First-principles data

## Bi₂Ge₃O₉ (space group P6₃/m), Ru-on-Ge substitution (RuGe), site fraction 1/6
rVV10 results
substitution energy: 3.1 eV

## Ru₇Ir₃ (space group P-6m2), Cu-on-Ru substitution (CuRu) (site 1 of 4), 14.3% Cu doping
r2SCAN+rVV10 results
density of states within about 0.4 eV of the Fermi level: 0.877 states/eV per atom

## Ti₃Mo₂Pt (space group Cmmm)
r2SCAN+SOC results
density of states within about 0.4 eV of the Fermi level: 0.791 states/eV per atom

## RbLuPo2 (space group R-3m)
HSE06 results
shear modulus (Hill average): 16.05 GPa
Young's modulus (Hill average): 39.98 GPa
elastic constant C11: 50.33 GPa
elastic constant C12: 13.92 GPa
elastic constant C13: 15.48 GPa
elastic constant C33: 45.43 GPa